Simulation summary

crystal	space group	system	method	result
ordered Ga₀.₅Al₀.₅P	R3m	-3% (0001) biaxial strain	PBE	average volume per atom 20 Å3/atom
In₂TeO₃	Pma2	-	rev-vdW-DF2	density of states within about 0.4 eV of the Fermi energy 0.048 states/eV per atom
ordered Ga₁.₅Al₀.₅O₃	Cm	-1.5% (001) biaxial strain	GFN1-xTB (tight binding)	average volume per atom 11 Å3/atom
ZnCo₂S₄	Fd3̄m	under uniaxial strain of +3% in the [001] direction, other dimensions fixed	PBEsol	average nearest-neighbor distance 2.260 Å; shortest S–X distance (X in the first shell) 2.246 Å; maximum distance from S to its first-shell neighbors 2.347 Å